Computed values

## C₃-back-bonded Si dangling bond near the polar-face interfaces of nitrided SiO2 with 4H-SiC, 0.7 Å into the 4H-SiC from interface 1, the Si face, (0001), of 4H-SiC against nitrided SiO2, total charge 0, reaction: Si• + H2 → Si-H + H
HISS results
remark: one path at one site in one model; the same calculation in HSE06 missed its lab check
initial-state energy, EIS, with the lone neutral dangling bond and H2 in the gas phase as the energy zero: 0.21 eV
saddle-point energy relative to the neutral dangling bond and H2 at infinite separation: 0.79 eV
reaction energy from isolated reactants to isolated products: 0.60 eV